crystal	space group	system	method	remark	result
BiRhZr	F-43m	+2% (001) biaxial strain	GGA-PBEsol	doubtful	total (electronic + ionic) dielectric constant 27
Rh7Ti	Fm-3m	+3% biaxial strain in (001), no Poisson relaxation	DFT-LDA	-	density of electronic states g(E) within roughly 0.2 eV on either side of the Fermi level 0.933 states/eV per atom; E(ε) − E(0) 45.94 meV atom⁻¹; average in-plane stress (tensile positive) 17.19 GPa